Computed values

Crystal; Space group; Method; Remark; Result
cubic Y6Co6Ni16Zn; Fm-3m, no. 225; DFT-r2SCAN; -; "site magnetic moment (max.) 1.84 Bohr magnetons; Js 0.38 T; abs(P(EF)) 24 %; energy of the lowest non-ferromagnetic order relative to the ferromagnetic state 33 meV per magnetic atom"
triclinic Cs7Cu2Cl11; P-1, no. 2; r2SCAN+rVV10; the magnetic order is undecided; "site magnetic moment (max.) 0.57 Bohr magnetons; Js 0.04 T; energy of the lowest non-ferromagnetic order relative to the ferromagnetic state 0.0 meV per magnetic atom"
monoclinic MnFeO(AsO4); C2/c, no. 15; PBE+U; -; "site magnetic moment (max.) 4.23 Bohr magnetons; Js 0.00 T; energy of the lowest non-ferromagnetic order relative to the ferromagnetic state -100 meV per magnetic atom"
VMoRe2; Fm-3m; DFT-r2SCAN; -; "site magnetic moment (max.) 0.32 Bohr magnetons; Js 0.06 T; abs(P(EF)) 22 %; energy of the lowest non-ferromagnetic order relative to the ferromagnetic state 5 meV per magnetic atom"
monoclinic SrV8O20; P2, no. 3; DFT-HSE06; -; "site magnetic moment (max.) 0.67 Bohr magnetons; Js 0.00 T"
orthorhombic Mn2SnBr6; Pnnm, no. 58; r2SCAN+U+rVV10; -; "site magnetic moment (max.) 4.55 Bohr magnetons; Js 0.00 T; energy of the lowest non-ferromagnetic order relative to the ferromagnetic state -15 meV per magnetic atom"
orthorhombic IrOsO4; Cmmm, no. 65; DFT-r2SCAN; -; "site magnetic moment (max.) 0.25 Bohr magnetons; Js 0.00 T; abs(P(EF)) 0.0 %; energy of the lowest non-ferromagnetic order relative to the ferromagnetic state -9.7 meV per magnetic atom"
1T-LiTiSe2; P-3m1; DFT-r2SCAN; -; "site magnetic moment (max.) 0.83 Bohr magnetons; Js 0.15 T; abs(P(EF)) 92 %; energy of the lowest non-ferromagnetic order relative to the ferromagnetic state 2 meV per magnetic atom"